When PaSnI6 (C2/m, No. 12) is calculated with r2SCAN+rVV10 shifted to the HSE06 gap, the n(0) is 2.16, the high-frequency dielectric constant is 4.64, the refractive index at 589 nm is 2.25, the zero-frequency electronic birefringence Δn(0) is 0.117, the birefringence (λ = 589 nm) is 0.149 and the V-number is 17.

We ran r²SCAN on Mg4Pt3Ag (R-3m, No. 166) and found that its interband part of Im ε(ω) at a photon energy of 3 eV is 6.4 and its interband part of Im ε(ω) at a photon energy of 5 eV is 3.5.

When ZrAu2Zn3 (P6/mmm, No. 191) is calculated with r²SCAN, the Bader volume averaged over Zr sites is 16.5 Å³, the Bader volume averaged over Au sites is 20.9 Å³ and the Bader volume averaged over Zn sites is 14.2 Å³.

When CrV2O5 (Cc, No. 9) is calculated with r2SCAN+U shifted to the HSE06 gap, the n(0) is 2.59, the high-frequency dielectric constant is 6.68, the refractive index at 589 nm is 3.51, the zero-frequency electronic birefringence Δn(0) is 0.392, the birefringence (λ = 589 nm) is 1.258 and the direct absorption onset at α = 1 μm⁻¹ is 1.83 eV.

When CaRuGe (P4/nmm, No. 129) is calculated with r²SCAN, the free-carrier plasma frequency is 2.19 eV, the Fermi velocity vF (rms) is 3.38 ×10⁵ m/s, the ρ·λ is 37.2 ×10⁻¹⁶ Ω m², the lowest plasma frequency ωp is 1.06 eV, the largest intraband plasma frequency is 2.58 eV and the ρ0λ along the best axis is 27.7 ×10⁻¹⁶ Ω m².

When Cu7S4 (Pnma, No. 62) is calculated with r²SCAN, the interband part of Im ε(ω) at a photon energy of 3 eV is 9.8 and the interband part of Im ε(ω) at a photon energy of 5 eV is 7.3.

We ran r2SCAN + SOC on K6BaBr8 (Fm-3m, No. 225) and found that its r2SCAN band gap with spin-orbit coupling is 5.08 eV.

When NbCrCo (Amm2) is calculated with r²SCAN, the Nb 4d projected DOS at the Fermi level (states/eV per Nb atom) is 0.87, the Cr 3d projected DOS at the Fermi level (states/eV per Cr atom) is 0.80 and the Co 3d projected DOS at the Fermi level (states/eV per Co atom) is 0.82.

We ran r2SCAN+U+rVV10 on Ni(NH3)4(NO2)2 (C2/m) and found that its ΔHf is -0.47 eV/atom.

When KVO2(SO4)·3H2O (P2_1, No. 4) is calculated with r²SCAN, the zz component of the K electric-field-gradient tensor in its principal axis system is 1.33 ×10²¹ V/m², the EFG asymmetry (K) is 0.88, the K quadrupolar coupling constant CQ (absolute value) is 1.94 MHz, the highest nuclear quadrupole resonance frequency of potassium is 1.09 MHz, the zz component of the V electric-field-gradient tensor in its principal axis system is -7.51 ×10²¹ V/m² and the EFG asymmetry (V) is 0.94.

We ran r2SCAN+U on ZnCrRhO4 (Imma) and found that its me* is 0.70 mₑ.

When Sr2IrAgC (P4/mmm, No. 123) is calculated with r²SCAN, the mean imaginary part of the interband dielectric function from 800 to 2500 nm is 10.

When CaP (P-6m2, No. 187) is calculated with HSE06, the calculated smallest direct gap is 1.76 eV and the calculated fundamental gap including spin–orbit effects is 0.93 eV.

We ran HSE06 on NaHS4 (P-1, No. 2) and found that its calculated smallest direct gap is 1.77 eV and its calculated fundamental gap including spin–orbit effects is 1.76 eV.

When Ta2CN (P4/mmm, No. 123) is calculated with r²SCAN (remark: metallic, and in good metals electrons carry most of the heat), the bulk modulus divided by modulus of rigidity is 1.83, the longitudinal speed of sound is 6.36 km/s, the shear sound velocity is 3.57 km/s, the mean sound velocity vm is 3.98 km/s, the characteristic Debye temperature Θ is 535 K and the lower limit of lattice thermal conductivity is 1.5 W/m·K.

We ran r2SCAN+rVV10 on C8H9CuF8N4Sb (P4/nmm, No. 129) and found that its 11 component of the elastic stiffness tensor in Voigt notation is 67.3 GPa, its 12 component of the elastic stiffness tensor in Voigt notation is 56.9 GPa, its 13 component of the elastic stiffness tensor in Voigt notation is 20.1 GPa, its 33 component of the elastic stiffness tensor in Voigt notation is 42.5 GPa, its 44 component of the elastic stiffness tensor in Voigt notation is 3.5 GPa and its 66 component of the elastic stiffness tensor in Voigt notation is 34.5 GPa.

When CdMn2I6 (C2/m, No. 12) is calculated with HSE06, the largest absolute integrated magnetization in any Mn atomic sphere is 4.51 μB.

When CsMgPdF6 (Imma, No. 74) is calculated with HSE06, the calculated smallest direct gap is 2.75 eV.

When BaMnRuO6 (P312, No. 149) is calculated with r2SCAN+U, the onset of opposite-spin states below the top of the valence band is 0.65 eV and the onset of opposite-spin states above the bottom of the conduction band is 0.61 eV.

When Sc4Sb3As (Cmmm) is calculated with r²SCAN (remark: metallic, and in good metals electrons carry most of the heat), the bulk modulus divided by modulus of rigidity is 1.67, the longitudinal speed of sound is 5.02 km/s, the shear sound velocity is 2.90 km/s, the mean sound velocity vm is 3.21 km/s, the characteristic Debye temperature Θ is 331 K and the lower limit of lattice thermal conductivity is 0.72 W/m·K.

When Tl2In2SnI6 (C2/m) is calculated with r2SCAN+rVV10, the average net Bader charge per Tl atom is 0.58 e, the average net Bader charge per In atom is 0.63 e, the average net Bader charge per Sn atom is 0.98 e and the average net Bader charge per I atom is -0.57 e.

We ran r²SCAN on Ag2Au2Bi (C2/m, No. 12) and found that its bulk modulus is 96 GPa.

We ran r²SCAN on ordered BaGa2.5Al1.5 (P-4m2, No. 115) and found that its interband part of Im ε(ω) at a photon energy of 3 eV is 18 and its interband part of Im ε(ω) at a photon energy of 5 eV is 4.7.

We ran r²SCAN on Pb2ZrTiO6 (P4mm) and found that its electronic band gap at the r2SCAN level without SOC is 2.80 eV.

We ran r²SCAN on RhGaGe (Ima2, No. 46) and found that its atomic volume is 15.7 Å3/atom.

We ran r²SCAN on AgPd4O8 (R-3m) and found that its Ag 4d projected DOS at the Fermi level (states/eV per Ag atom) is 0.11, its Pd 4d projected DOS at the Fermi level (states/eV per Pd atom) is 0.24 and its O 2p projected DOS at the Fermi level (states/eV per O atom) is 0.13.

When La3Al5S12 (Ia-3d) is calculated with r²SCAN, the bulk modulus is 80 GPa.

When Sr2Ir4ZnGe3 (P-4m2) is calculated with r²SCAN, the 11 component of the elastic stiffness tensor in Voigt notation is 209 GPa, the 12 component of the elastic stiffness tensor in Voigt notation is 90.5 GPa, the 13 component of the elastic stiffness tensor in Voigt notation is 110 GPa, the 33 component of the elastic stiffness tensor in Voigt notation is 196 GPa, the 44 component of the elastic stiffness tensor in Voigt notation is 55.7 GPa and the 66 component of the elastic stiffness tensor in Voigt notation is 62.3 GPa.

We ran r²SCAN on MnCo2InC (P4/mmm, No. 123) and found that its normalized volume derivative of the magnetic moment, (V/M)(dM/dV) is 1.45 and its hydrostatic bulk modulus is 137 GPa.

We ran r²SCAN on CaAg4Si2 (Cmmm, No. 65) and found that its resistivity × MFP, worst axis is 14.9 ×10⁻¹⁶ Ω m².

When Ba2ZnFe2F14 (Pc, No. 7) is calculated with HSE06, the largest absolute integrated magnetization in any Fe atomic sphere is 4.01 μB and the largest absolute integrated magnetization in any F atomic sphere is 0.65 μB.

When Hf3SnN2 (P6_3/mmc, No. 194) is calculated with r²SCAN, the free-carrier plasma frequency is 3.80 eV, the Fermi velocity vF (rms) is 5.79 ×10⁵ m/s, the ρ·λ is 20.5 ×10⁻¹⁶ Ω m², the lowest plasma frequency ωp is 3.37 eV, the largest intraband plasma frequency is 3.99 eV and the ρ0λ along the best axis is 19.1 ×10⁻¹⁶ Ω m².